F diffusion along the Σ13 (510)[001] symmetric tilt grain boundary in bcc W was studied in RPBE (remark: the same calculation in r2SCAN missed its lab check), where its interstitial F migration energy along [001] equals 0.68 eV and its interstitial F migration energy along [1-50] equals 3.40 eV.